DFT-r2SCAN run on (010)-oriented TiW2 surface (Cmmm, no. 65), 20.2 Å film finished: work function = 4.63 eV
DFT-r2SCAN run on CdZn2O3 (Imm2), Cu substituting for Zn, 1 in 10 (remark: doubtful: it includes the strain energy of another functional's geometry) finished: substitution energy = 2.50 eV
PW91 run on NaLiPtH4 (I-4m2, no. 119) (remark: doubtful) finished: hole mass (harmonic mean over directions) = 1.904 m_e
DFT-r2SCAN run on (010)-oriented CoNiSi2 surface (Pmc21, no. 26), 17.5 Å film finished: density of states within about 0.2 eV of the Fermi level = 0.393 states/eV per atom
PET-OMat-S (machine-learned potential) run on Ti2NbCN2 (P3m1, no. 156), point defect v_Nb^{×}, 24-atom cell, from the pure elements finished: formation energy = 2.96 eV
DFT-PBE run on IrPtRh2Ni2Al6 (I4mm, no. 107) finished: energy of mixing from IrRhNiAl3 and PtRhNiAl3 in the P4mm structure = 4.738 meV/atom
PET-MAD-S 1.6 (machine-learned potential) run on TiNbSi4 (Amm2) finished: volume = 14.4 Å³ per atom
PBE+D3(BJ) run on GaAl2AsSb2 (P3m1, no. 156), point defect Se_Sb (next to 1 Al and 3 Ga), 1 in 8 finished: calculated gap between filled and empty levels = 0.000 eV
MACE-MPA-0 (machine-learned potential) run on Zr2SiGe3 (Cm, no. 8) finished: formation energy = -0.61 eV per atom
r²SCAN+D3(BJ) run on CdI2-type SnSe2, free-standing 2D crystal, 4 layers finished: mean distance to the nearest neighbour = 2.712 Å, height between the outermost atoms = 21.86 Å, mean spacing of the layers = 6.237 Å
MACE-MPA-0 (machine-learned potential) run on WSiC2 (P63mc, no. 186), point defect Si_i^{×}, 32-atom cell, from the pure elements finished: formation energy = 1.77 eV
DFT-PBEsol run on Ga3NPAs (Cm), S substituting for As, 25% S finished: lattice constant a = 12.16 Å, lattice constant b = 3.694 Å, lattice constant c = 5.139 Å, mean distance from the doped site to its 4 nearest neighbours = 2.434 Å, change in volume per atom = -0.294 %
DFT-r2SCAN run on Ca2TiSnO6 (R3, no. 146) finished: formation energy = -2.95 eV per atom
PBE+D3(BJ) run on (101)-oriented Na4SSe surface (P4/mmm, no. 123), 7.7 Å film finished: ionization potential = 3.99 eV
DFT-PBEsol run on TaTi7Si8 (Pmmm, no. 47), point defect Nb_Ti (site 5 of 5), 1 in 14 finished: lattice constant a = 3.566 Å, lattice constant b = 7.578 Å, lattice constant c = 8.515 Å, mean distance from the doped site to its 12 nearest neighbours = 2.752 Å, change in volume per atom = 0.595 %
DFT-PBE run on (010)-oriented Sb4Se3Te3 surface (C2/m, no. 12), 6.2 Å film finished: calculated band gap = 0.23 eV [observed: bulk Sb2Se1.5Te1.5 (alloy): optical gap 0.09 eV (optical properties)]
DFT-PBEsol run on IrNiGeSi (Pmc21), (010) surface, 5.9 Å film (remark: doubtful) finished: density of states within about 0.2 eV of the Fermi level = 0.552 states/eV per atom
DFT-PBE run on (001)-oriented MoAl12 surface (Im-3, no. 204), 11.3 Å film (remark: doubtful: it includes the strain energy of another functional's geometry) finished: surface energy = 1.18 J/m²
DFT-PBEsol run on (110)-oriented TiPdSi surface (F-43m, no. 216), 8.2 Å film finished: surface energy = 2.23 J/m²
SCAN run on YN, (001) surface slab, about 15 Å thick finished: electron affinity = 2.84 eV
DFT-PBEsol run on NbN, (11-20) surface slab, about 7 Å thick, with Mo for the outermost Nb finished: density of states within about 0.2 eV of the Fermi level = 0.585 states/eV per atom
DFT-PBEsol run on (100)-oriented LiCoPO4 surface (I-4, no. 82), 9.5 Å film finished: largest spin moment on one atom = 2.543 μB
PBE+D3(BJ) run on WSSe (Imm2, no. 44), free-standing 2D crystal, 1 layer finished: mean electron effective mass = 0.43 electron masses
DFT-PBE run on (11-20)-oriented PbGeSi4 surface (P3m1, no. 156), 6.1 Å film finished: density of states within about 0.2 eV of the Fermi level = 0.298 states/eV per atom